| formula | symmetry | theory | result |
|---|---|---|---|
| Mg2Ag3Ga3 | Pmmm | r²SCAN | 4d orbital population per Ag atom (occupied states) 9.8; barycentre of the filled part of the Ag 4d band referenced to the Fermi energy -5.46 eV; 4s orbital population per Ga atom (occupied states) 1.4; barycentre of the filled part of the Ga 4s band referenced to the Fermi energy -6.16 eV; 4p orbital population per Ga atom (occupied states) 2.7; barycentre of the filled part of the Ga 4p band referenced to the Fermi energy -3.41 eV |
| La2Pd3Zn2 | C2/m | r²SCAN | λ at the reflectance dip 460 nm; reflectance at the dip minimum 43 % |
| Tm3Cu4Sn4 | Immm | r²SCAN | formation energy per atom -0.5 eV atom⁻¹ |
| Hf4Ga2CN | P-3m1 | r²SCAN | shear modulus of elasticity 107 GPa; Young's modulus (Y) 262 GPa; Poisson's ratio 0.22; ρ 11.6 g/cm^3; bulk modulus (K) 159 GPa; universal anisotropic index 0.13 |